Simulation summary

| compound | symmetry | case | functional | remark | result |
|---|---|---|---|---|---|
| ordered PtGe0.5Si0.5 | No. 11 | - | DFT (PBE) | - | density of states within about 0.2 eV of the Fermi energy 0.263 states/eV per atom |
| bcc Mo | - | - | WC+SOC | - | density of states within about 0.2 eV of the Fermi energy 0.619 states/eV per atom; mean Fermi speed 8.005 10⁵ m/s |
| CoNiSi (cobalt nickel silicide) | No. 216 | on the lattice of PtNiSi | WC | - | density of states within about 0.2 eV of the Fermi energy 1.807 states/eV per atom; mean Fermi speed 1.741 10⁵ m/s; spin polarisation in the vicinity of the Fermi level -70.24 %; maximum local spin moment 1.549 μ_B |
| SrNbSbS6 | No. 149 | +3% uniaxial strain along [0001] | DFT-LDA | doubtful | density of states within about 0.2 eV of the Fermi energy 0.077 states/eV per atom |
| GdNi intermetallic | No. 63 | -3.6% uniaxial strain along [001], other dimensions held | DFT (PBE) | - | density of states within about 0.2 eV of the Fermi energy 0.778 states/eV per atom; mean Fermi speed 3.762 10⁵ m/s; spin polarisation in the vicinity of the Fermi level 1.87 %; maximum local spin moment 6.853 μ_B; strain energy per atom 9.206 meV atom⁻¹; uniaxial stress (tension positive) -3.851 GPa |
| LaNiSnH2 (lanthanum nickel tin hydride) | No. 194 | -3% uniaxial strain along [0001] | r2SCAN meta-GGA | - | density of states within about 0.2 eV of the Fermi energy 0.311 states/eV per atom; strain energy per atom 3.753 meV atom⁻¹; uniaxial stress (tension positive) -2.987 GPa |
| ordered Ta0.5Nb0.5N | No. 25 | +4.5% shear strain between [100] and [001] | r2SCAN meta-GGA | - | density of states within about 0.2 eV of the Fermi energy 0.046 states/eV per atom |
| Ag3Sb | Pmm2 | -1% biaxial strain in the (100) plane | PW91 | - | density of states within about 0.2 eV of the Fermi energy 0.288 states/eV per atom; mean Fermi speed 8.996 10⁵ m/s |
| AgPdGa6 intermetallic | No. 123 | - | DFT (PBE) | doubtful | density of states within about 0.2 eV of the Fermi energy 0.313 states/eV per atom |
| ordered Sn2.5Ge1.5C | No. 8 | - | PBE+D3(BJ) | doubtful | density of states within about 0.2 eV of the Fermi energy 0.121 states/eV per atom |
| InBP2 | No. 160 | -2.4% biaxial strain in the (0001) plane | DFT (PBE) | - | density of states within about 0.2 eV of the Fermi energy 0.150 states/eV per atom; strain energy per atom 10.22 meV atom⁻¹; direction-averaged in-plane stress σip (positive for tension) -3.348 GPa; mean Fermi speed 3.891 10⁵ m/s |
| CoNiTe2 (cobalt nickel telluride) | No. 164 | - | WC | - | density of states within about 0.2 eV of the Fermi energy 0.791 states/eV per atom; mean Fermi speed 3.342 10⁵ m/s |
| TiNb2CN2 | No. 156 | on the lattice of HfNb2CN2 | DFT-LDA | - | density of states within about 0.2 eV of the Fermi energy 0.475 states/eV per atom |
| L12 Pd3Fe | - | - | DFT (PBEsol) | doubtful | density of states within about 0.2 eV of the Fermi energy 0.945 states/eV per atom |
| NiSi2 (nickel silicide) | No. 225 | - | RPBE | - | density of states within about 0.2 eV of the Fermi energy 0.304 states/eV per atom; mean Fermi speed 6.863 10⁵ m/s |
| CrTiZrN3 (chromium titanium zirconium nitride) | No. 44 | +1% biaxial strain in the (001) plane | DFT (PBEsol) | - | density of states within about 0.2 eV of the Fermi energy 0.366 states/eV per atom; spin polarisation in the vicinity of the Fermi level -19.20 %; maximum local spin moment 2.434 μ_B |
| NiCu4Al2 intermetallic | No. 160 | +0.75% biaxial strain in the (0001) plane | DFT (PBEsol) | - | density of states within about 0.2 eV of the Fermi energy 0.396 states/eV per atom |
| rammelsbergite (NiAs2) | - | +0.8% biaxial strain in the (001) plane | rev-vdW-DF2 | - | density of states within about 0.2 eV of the Fermi energy 0.425 states/eV per atom; strain energy per atom 1.268 meV atom⁻¹; direction-averaged in-plane stress σip (positive for tension) 1.457 GPa |
| BiSbS3 | No. 71 | at 6 GPa | rev-vdW-DF2 | - | density of states within about 0.2 eV of the Fermi energy 0.316 states/eV per atom |
| hcp Pt | P63/mmc | - | r2SCAN meta-GGA | - | density of states within about 0.2 eV of the Fermi energy 1.727 states/eV per atom; mean Fermi speed 4.053 10⁵ m/s |
| VC (vanadium carbide) | No. 187 | -2% biaxial strain in the (0001) plane | WC | - | density of states within about 0.2 eV of the Fermi energy 0.801 states/eV per atom; mean Fermi speed 2.755 10⁵ m/s; spin polarisation in the vicinity of the Fermi level -17.23 %; maximum local spin moment 0.523 μ_B; strain energy per atom 13.17 meV atom⁻¹; direction-averaged in-plane stress σip (positive for tension) -11.97 GPa |
| Ni3Ru intermetallic | No. 166 | - | DFT (PBE) | - | density of states within about 0.2 eV of the Fermi energy 1.699 states/eV per atom; mean Fermi speed 2.357 10⁵ m/s; spin polarisation in the vicinity of the Fermi level -35.49 %; Hill shear modulus 104.7 GPa; polycrystalline Young's modulus (Hill) 270.8 GPa; elastic constant C11 391.4 GPa |
| IrRuCl6 (iridium ruthenium chloride) | - | two-dimensional (2D) nanosheet, +1% uniaxial strain along a shortest lattice vector | DFT (PBEsol) | - | density of states within about 0.2 eV of the Fermi energy 0.872 states/eV per atom; spin polarisation in the vicinity of the Fermi level -92.15 %; maximum local spin moment 0.639 μ_B; strain energy per atom 0.096 meV atom⁻¹; σ2D (uniaxial, tensile positive) 0.260 N/m |
| ordered NiSi0.25Ge0.75 | No. 6 | at 1.5 GPa | DFT (PBEsol) | - | density of states within about 0.2 eV of the Fermi energy 0.291 states/eV per atom |